DFT results

Crystal  Symmetry  Theory  Remark  Result  experiment
monoclinic BiS2  C2/m  r2SCAN+rVV10  -  r2SCAN phonon thermal conductivity in the a direction at 300 K from Boltzmann transport theory 1.60 W/m-K; lattice thermal cond. κ_latt ∥ b (T = 300 K, r2SCAN, Boltzmann eq.) 2.47 W/m-K; c-axis lattice thermal conductivity at 300 K from the Boltzmann transport equation with r2SCAN 1.11 W/m-K; Λ50 at 300 K (phonon BTE, r2SCAN) 18.8 nm; lattice contribution to the thermal conductivity at 300 K (directional average, single isotope per element, r2SCAN + BTE) 1.60 W/m-K; four-phonon contribution to the total scattering rate of heat-carrying phonons at 300 K (BTE, r2SCAN) 14.0 %  -
chalcopyrite MgSnAs2  -  r2SCAN+rVV10  -  r2SCAN phonon thermal conductivity in the a direction at 300 K from Boltzmann transport theory 12.90 W/m-K; lattice thermal cond. κ_latt ∥ b (T = 300 K, r2SCAN, Boltzmann eq.) 12.90 W/m-K; c-axis lattice thermal conductivity at 300 K from the Boltzmann transport equation with r2SCAN 13.43 W/m-K; Λ50 at 300 K (phonon BTE, r2SCAN) 281.9 nm; lattice contribution to the thermal conductivity at 300 K (directional average, single isotope per element, r2SCAN + BTE) 13.33 W/m-K; four-phonon contribution to the total scattering rate of heat-carrying phonons at 300 K (BTE, r2SCAN) 10.7 %  -
rhombohedral TlInSe2  R-3m  r2SCAN+rVV10  -  r2SCAN phonon thermal conductivity in the a direction at 300 K from Boltzmann transport theory 1.16 W/m-K; lattice thermal cond. κ_latt ∥ b (T = 300 K, r2SCAN, Boltzmann eq.) 1.16 W/m-K; c-axis lattice thermal conductivity at 300 K from the Boltzmann transport equation with r2SCAN 0.81 W/m-K; Λ50 at 300 K (phonon BTE, r2SCAN) 3.2 nm; lattice contribution to the thermal conductivity at 300 K (directional average, single isotope per element, r2SCAN + BTE) 1.05 W/m-K; four-phonon contribution to the total scattering rate of heat-carrying phonons at 300 K (BTE, r2SCAN) 16.3 %  -
monoclinic CdIn2GeN4  Pc  r²SCAN  -  r2SCAN phonon thermal conductivity in the a direction at 300 K from Boltzmann transport theory 28.00 W/m-K; lattice thermal cond. κ_latt ∥ b (T = 300 K, r2SCAN, Boltzmann eq.) 26.57 W/m-K; c-axis lattice thermal conductivity at 300 K from the Boltzmann transport equation with r2SCAN 32.79 W/m-K; Λ50 at 300 K (phonon BTE, r2SCAN) 259.2 nm; lattice contribution to the thermal conductivity at 300 K (directional average, single isotope per element, r2SCAN + BTE) 30.32 W/m-K; four-phonon contribution to the total scattering rate of heat-carrying phonons at 300 K (BTE, r2SCAN) 5.0 %  -
CuPt-ordered Ga2AsP  R3m  r²SCAN  -  r2SCAN phonon thermal conductivity in the a direction at 300 K from Boltzmann transport theory 43.44 W/m-K; lattice thermal cond. κ_latt ∥ b (T = 300 K, r2SCAN, Boltzmann eq.) 43.44 W/m-K; c-axis lattice thermal conductivity at 300 K from the Boltzmann transport equation with r2SCAN 39.32 W/m-K; Λ50 at 300 K (phonon BTE, r2SCAN) 343.2 nm; lattice contribution to the thermal conductivity at 300 K (directional average, single isotope per element, r2SCAN + BTE) 43.27 W/m-K; four-phonon contribution to the total scattering rate of heat-carrying phonons at 300 K (BTE, r2SCAN) 8.0 %  GaP0.5As0.5 (alloy, F-43m): thermal conductivity = 0.14 W/(cm K), or 14 W/(m K) (polycrystal, 273 K, Te-, Se- or Si-doped, n = 2-4e18 cm-3)
rhombohedral Mg3IrO6  R-3  r²SCAN  without scattering by spins  r2SCAN phonon thermal conductivity in the a direction at 300 K from Boltzmann transport theory 5.59 W/m-K; lattice thermal cond. κ_latt ∥ b (T = 300 K, r2SCAN, Boltzmann eq.) 5.59 W/m-K; c-axis lattice thermal conductivity at 300 K from the Boltzmann transport equation with r2SCAN 5.12 W/m-K; lattice contribution to the thermal conductivity at 300 K (directional average, single isotope per element, r2SCAN + BTE) 5.45 W/m-K; κL along the highest-κ direction at 300 K (r2SCAN, BTE) 5.59 W/m-K  -
Sc2TeSe2  Immm  r2SCAN+rVV10  -  r2SCAN phonon thermal conductivity in the a direction at 300 K from Boltzmann transport theory 7.49 W/m-K; lattice thermal cond. κ_latt ∥ b (T = 300 K, r2SCAN, Boltzmann eq.) 7.47 W/m-K; c-axis lattice thermal conductivity at 300 K from the Boltzmann transport equation with r2SCAN 4.53 W/m-K; Λ50 at 300 K (phonon BTE, r2SCAN) 29.2 nm; lattice contribution to the thermal conductivity at 300 K (directional average, single isotope per element, r2SCAN + BTE) 6.60 W/m-K; four-phonon contribution to the total scattering rate of heat-carrying phonons at 300 K (BTE, r2SCAN) 15.0 %  -